Calculated properties

With r²SCAN, we obtain for CaAgAu3 [#63] a plasma energy ħω_p of 4.60 eV, an RMS Fermi velocity of 7.89 ×10⁵ m/s, a product of resistivity and mean free path of 19.6 ×10⁻¹⁶ Ω m², an ωp,min of 4.39 eV, a max. plasma freq. of 4.93 eV and a product of resistivity and electron mean free path along the most favourable axis of 16.8 ×10⁻¹⁶ Ω m².